Within PBEsol, triclinic BeCdZn4S2TeSe3 [P1] is found to have a formation energy of -0.65 eV per atom.
Within PBEsol, Y2Pt2Au [Immm] is found to have a formation energy of -1.05 eV per atom.